Simulation summary

bulk NiCl2 in R-3m, etch reaction NiCl2(s) + CH4(g) → NiCl(CH3)(g) + HCl(g) | r²SCAN+rVV10 | energy of the overall reaction per atom removed: 4.48 eV
octafluorocyclobutane adsorbed on bare monoclinic ZrO2(-111), coverage 0.75 per nm², intact | r²SCAN+rVV10 | adsorbate charge state from Bader charge analysis (net charge, electron gain negative): -0.04 e | adsorbate-induced shift of the vacuum level: -0.32 eV
NH3-promoted aqueous hydrolysis of the Si–H bond in a SiH(SiH3)2-H cluster representing silicon, 3 added explicit waters, c(etchant) = 1 mol/L, along the associative path | LC-ωPBE-D3(BJ)/SMD//B3LYP-D4 (remark: this method missed its lab check) | Gibbs free energy barrier at 25 °C (largest rise from the reactants or any preceding minimum): 91.5 kJ/mol | log10 k (Eyring, per bond, k in s⁻¹, 25 °C, 1 M etchant): -3.2
reaction Rh(Me-amd)(CO)2(g) + 4 H2O(g) → Rh(s) + 2 CO2(g) + 2 HCN(g) + 2 CO(g) + 15/2 H2(g), Me-amd: N,N'-dimethylacetamidinate | ωB97M-V with measured sublimation enthalpies (remark: this method missed its lab check) | ΔH(298 K) of reaction: 4.58 eV
single ruthenium adatom on ruthenium (0001) with zirconium on a quarter of the top-layer lattice sites | DFT (PBEsol) (remark: the same calculation in r2SCAN+rVV10 missed its lab check on metal adatoms; the added element's arrangement is assumed) | adsorption energy relative to the free atom (negative = bound): -6.836 eV
gas-phase silylation reaction Rh(CH2CHCH2)(CO)2 + Si2H6 → Rh(SiH3)(CO)2 + SiH3CH2CHCH2 | PW6B95-D3(BJ)//ωB97X-D3(BJ) (remark: not checked against measurements) | H(TS) − ΣH(isolated starting reactants) at 298 K for step 2 of 2 on the singlet path: 22.2 kJ/mol
Y,Ta-codoped polar orthorhombic Hf0.5Zr0.5O2 (Pca2₁) with 12.5% Y and 12.5% Ta on the cation sites, stress-free, Hf12Zr12Y4Ta4O64 SQS supercell, one configuration | r²SCAN+rVV10 | mean Z* of Y: 4.00 e | mean Z* of Hf: 5.26 e | mean Z* of Zr: 5.35 e | mean Z* of Ta: 6.25 e | mean Z* of O: -2.63 e
AlRe2 in No. 139, 0.2 atomic percent excess aluminum | PBEsol + transition-state theory with r²SCAN vibrations (remark: the same calculation in r2SCAN missed its lab check on diffusion in compounds; the path's top is no true saddle, so the barrier is a little low; a lower path may exist) | Ea(Df.u., ∥ c, 300 °C) for net transport of whole formula units, non-tracer: 5.98 eV | log10 of the mass-transport (not tracer) diffusion coefficient of whole formula units in cm²/s at 100 °C along the c axis: -81.2 | log10 of the mass-transport (not tracer) diffusion coefficient of whole formula units in cm²/s at 300 °C along the c axis: -53.0 | log10 of the mass-transport (not tracer) diffusion coefficient of whole formula units in cm²/s at 400 °C along the c axis: -45.2